First-principles data

[PBEsol] Fe3CoNi3 (R3m): D(E) averaged from about 0.2 eV below to about 0.2 eV above EF = 1.083 states/eV per atom, spin polarisation of the electronic states near the Fermi level = -46.04 %, maximum local spin moment = 2.466 μ_B
[HSE06] intermetallic PdNiCuIn2 (11-20) (P3m1), 8.6 Å slab (remark: doubtful: it includes the strain energy of another functional's geometry): surface energy per unit area = 1.04 J/m²
[r2SCAN] Nb2NiAs (P21/m), (010) surface, 5.4 Å film: average distance from each atom to its closest neighbor = 2.432 Å, film thickness t from the outermost nuclear positions = 4.207 Å, shortest interatomic contact = 2.334 Å
[HSE06@PBE] K5NaP2 (P3m1): calculated band-gap energy = 0.85 eV
[r2SCAN] PdTl2Cl3Br (Amm2), Pb at the Tl position, on 1 of 8 sublattice sites: substitution energy E_sub = 0.20 eV
[PBEsol] PtBiSb (platinum bismuth antimonide) (P213), (001) surface plane, 6.6 Å slab: ionisation energy = 4.40 eV
[r2SCAN] AlCuPdY3Mg3 (P3), neutral Mg monovacancy, 27-atom host supercell: D(E) averaged from about 0.4 eV below to about 0.4 eV above EF = 0.711 states/eV per atom
[LDA] Co2GaGe2 (cobalt gallium germanide) (P-3m1): D(E) averaged from about 0.4 eV below to about 0.4 eV above EF = 0.406 states/eV per atom
[PET-OMat-S (machine-learned potential)] intermetallic Sr2ZnAl3 (Cm): heat of formation = -0.27 eV per atom
[PBEsol] intermetallic RuCuAl3 (I4mm): D(E) averaged from about 0.4 eV below to about 0.4 eV above EF = 0.320 states/eV per atom
[r2SCAN] B8PAs6Sb (Cm), neutral As monovacancy (site 4 of 6), 32-site supercell, all Δμ = 0 relative to the elemental phases: E_f = 5.81 eV
[HSE06] Cu2Ca2AsSb (11-20) (P-6m2), 6.4 Å slab (remark: doubtful: it includes the strain energy of another functional's geometry): surface energy per unit area = 0.95 J/m²
[PBEsol] intermetallic MgAg2Cu (Fm-3m): stiffness matrix element C44 = 64.05 GPa, Poisson's ratio from the Hill-averaged bulk and shear moduli = 0.400
[HSE06] CsPO3 (Pnma), neutral O monovacancy (2-fold site), 40-atom host supercell: calculated largest gap near EF = 6.330 eV, calculated E_LUMO − E_HOMO = 6.330 eV
[HSE06] intermetallic MoCu2Al6 (P-3m1), W at the Mo position, on 1 of 4 sublattice sites: D(E) averaged from about 0.4 eV below to about 0.4 eV above EF = 0.300 states/eV per atom
[HSE06] intermetallic Au2Pd3Sn2 (001) (C2/m), 13.1 Å slab: D(E) averaged from about 0.2 eV below to about 0.2 eV above EF = 0.296 states/eV per atom